At the DFT (r2SCAN) level, LaGaTeO6 (P-31c) shows an effective mass of holes in the a–b plane of 4.5 m0 and an effective hole mass along the crystallographic c axis of 3.5 m0. According to r²SCAN+rVV10, AgGaGeSe4 (I-4) has an effective mass of holes in the a–b plane of 1.4 m0 and an effective hole mass along the crystallographic c axis of 2.0 m0. At the r²SCAN+rVV10 level, K2YPuTe4 (P2/m) shows a hole mass along the b-axis of 0.30 m0, a valence-band hole effective mass at an angle of 4° to a of 0.97 m0 and a valence-band hole effective mass at an angle of 4° to the reciprocal axis c* of 3.9 m0. At the r²SCAN+rVV10 level, C8H6O2N2S4 (P-1) shows a m*h (19° off [10−1]) of 0.33 m0, a m*h (24° off [101]) of 3.0 m0 and a hole mass 4° off the (010) normal of 5.4 m0. At the DFT (r2SCAN) level, K4OsO5 (C2) shows a hole mass along the b-axis of 48 m0. At the r²SCAN+rVV10 level, C14H13BrF4N2O (P-1) shows a hole effective mass along the a axis of 6.2 m0 and a m*h (8° off [011]) of 33 m0. At the DFT (r2SCAN) level, Li7Nb8O24 (P1) shows a valence-band hole effective mass at an angle of 6° to a of 4.0 m0, a m*h (7° off [01−1]) of 8.8 m0 and a m*h (2° off [011]) of 36 m0. At the DFT (r2SCAN) level, Y2MnO2Se2 (Cmc21) shows a hole effective mass along the a axis of 2.6 m0 and a hole mass along the b-axis of 2.6 m0.